Simulation summary

MgMnGe (P4/nmm), (100) face, thickness t = 5.7 Å; DFT (PBEsol); γ$_{surf}$: 1.49 J/m^2